First-principles data

compound; space group; case; method; remark; result
GaAs; F-43m; in uniaxial strain normal to (100), lateral lattice held; r²SCAN; -; "dilatation at 18% applied strain in tension 18.0 %; dilatation at 21% applied strain in tension 21.0 %; dilatation at 24% applied strain in tension 24.0 %; dilatation at 27% applied strain in tension 27.0 %; dilatation at 30% applied strain in tension 30.0 %; dilatation at 33% applied strain in tension 33.0 %"
MoSi2; I4/mmm, tetragonal; C11b, compression ∥ [100], all other σij = 0; r²SCAN; -; "change in volume when compressed to 0.8% strain -0.5 %; change in volume when compressed to 2% strain -1.2 %; change in volume when compressed to 4% strain -2.4 %; change in volume when compressed to 6% strain -3.6 %; change in volume when compressed to 8% strain -4.8 %; change in volume when compressed to 10% strain -5.7 %"
Mo; Im-3m, cubic; stretched equally in all directions within (111), thickness unconstrained; r²SCAN; past the first instability in r2SCAN; "dilatation (V − V0)/V0 at ε_biaxial = 18% 24.9 %; dilatation (V − V0)/V0 at ε_biaxial = 20% 28.0 %; dilatation (V − V0)/V0 at ε_biaxial = 22% 31.1 %; dilatation (V − V0)/V0 at ε_biaxial = 24% 34.3 %"
Si; Fd-3m, cubic; ordered alloy with carbon at a site fraction x = 1/32 on the silicon sublattice, I-43m Si31C cell, zero net charge, [111] tensile loading, transverse and shear stresses relaxed; r²SCAN; -; "dilatation at 1% applied strain in tension 0.7 %; dilatation at 2.5% applied strain in tension 1.7 %; dilatation at 5% applied strain in tension 3.5 %; dilatation at 7.5% applied strain in tension 5.4 %; dilatation at 10% applied strain in tension 7.4 %; dilatation at 12.5% applied strain in tension 9.5 %"